Calculated properties

formula; space group; case; functional; remark; substitution energy [eV]
CuPt-ordered In2AsSb; R3m; Zn substituting for In (next to 3 As and 1 Sb), 1 in 14; GGA-PBE; doubtful: it includes the strain energy of another functional's geometry; 0.51
monoclinic K3GaO3; C2/m; Sr-on-K substitution (6-fold site), 1 in every 12 substituted; GGA-PBE; doubtful: it includes the strain energy of another functional's geometry; -0.28
δ′-niobium nitride; -; O-on-N substitution, 1 in every 18 substituted; MACE-MPA-0 (machine-learned potential); -; -0.43
rhombohedral ordered Rb0.5K0.5H; R-3m; Na-on-K substitution, 1 in every 7 substituted; GGA-PBE; -; 0.33
rhombohedral ordered Ba0.5Sr0.5CaNCl; R3m; Te-on-Cl substitution (next to 3 Ca and 3 Sr), 1 in every 8 substituted; SevenNet-l3i5 (machine-learned potential); -; 2.26
monoclinic ordered InSe0.25S0.75; Pm; N-on-S substitution (site 1 of 3), 1 in every 12 substituted; GGA-PBEsol; -; 2.79
Al2B3N5; R3m; Si substituting for B (site 1 of 3), 1 in 12; GGA-PBEsol; -; 1.39
rhombohedral ordered InP0.75As0.25; R3m; Ga-on-In substitution (site 4 of 4), 1 in every 16 substituted; r²SCAN; -; -0.03